Calculated properties

Compound & Space group & System & Method & Work function Φ [eV] \\
\hline
AlLi$_{2}$Pt$_{5}$ (021) & Pbam, #55 & - & r2SCAN & 4.4 \\
AuZn (100) & P2$_{1}$3, #198 & - & r2SCAN & 4.6 \\
O$_{3}$W$_{2}$ (01$\bar{1}$2) & R$\bar{3}$c, #167 & - & r2SCAN & 3.6 \\
Co$_{4}$Fe$_{3}$ (311) & C2/m, #12 & - & r2SCAN & 4.9 \\
low-temperature Al$_{11}$Mn$_{4}$ (02$\bar{1}$) & - & - & r2SCAN & 4.2 \\
Co$_{3}$Si$_{5}$ (132) & I4/m, #87 & - & r2SCAN & 5.0 \\
FeSi (201) & C2/m, #12 & - & r2SCAN & 4.2 \\
PtScZn$_{2}$ (221) & Fm$\bar{3}$m, #225 & - & r2SCAN & 4.0 \\
Al$_{4}$CoY (101) & Pmma, #51 & no spin & r2SCAN & 3.9 \\
B$_{4}$Mn$_{2}$Mo (150) & Immm, #71 & - & r2SCAN & 4.5 \\
GeMn$_{6}$Si (113) & P4/mmm, #123 & - & r2SCAN & 4.4 \\
Co5SiB2 & I4/mcm & (102) surface & r2SCAN & 4.9 \\
Ta2OsSi & P42/n & (110) surface & r2SCAN & 4.2 \\
Fe$_{4}$Nb$_{4}$Si$_{4}$Ta (110) & I4/m, #87 & - & r2SCAN & 3.9 \\
CoNi6Ga & P4/mmm & (101) surface & r2SCAN & 4.6 \\
NbTe$_{5}$ (010) & Cmcm, #63 & - & r2SCAN+rVV10 & 4.4 \\
Fe$_{3}$Rh (210) & Fm$\bar{3}$m, #225 & - & r2SCAN & 4.2 \\
AsFe$_{2}$P (10$\bar{1}$) & P2$_{1}$/m, #11 & - & PBEsol & 5.1 \\
NTc (310) & Pm$\bar{3}$m, #221 & - & r2SCAN & 4.5 \\
MnSi (100) & P2$_{1}$/c, #14 & - & r2SCAN & 4.9 \\
KO$_{8}$Ru$_{4}$ (301) & I4/m, #87 & - & r2SCAN & 4.6 \\
AsCo$_{2}$Ti (331) & Fm$\bar{3}$m, #225 & - & r2SCAN & 4.4 \\
Ru$_{3}$Tc (010) & Pmmn, #59 & - & r2SCAN & 4.8 \\
BCoMn (112) & Pnma, #62 & - & r2SCAN & 4.6 \\
FeZnP2 & P63/mmc & (10-12) surface & r2SCAN & 4.7 \\
GaSbSn (21$\bar{3}$0) & P6$_{3}$mc, #186 & - & r2SCAN+rVV10 & 4.8 \\
B$_{2}$CoFe$_{4}$Si (310) & I4/mcm, #140 & - & r2SCAN & 4.6 \\
Ru$_{3}$Si$_{2}$V (11$\bar{2}$0) & P$\bar{3}$m1, #164 & - & r2SCAN & 4.7 \\
Mn$_{2}$Pd$_{3}$Ti$_{5}$ (10$\bar{1}$4) & R$\bar{3}$m, #166 & - & r2SCAN & 3.6 \\
TiW4Si3 & I4/mcm & (301) surface & r2SCAN & 4.4 \\
Mn3Co & P42/mnm & (310) surface & r2SCAN & 4.0 \\
CuLuO$_{3}$ (110) & Cmc2$_{1}$, #36 & - & r2SCAN+U & 5.5 \\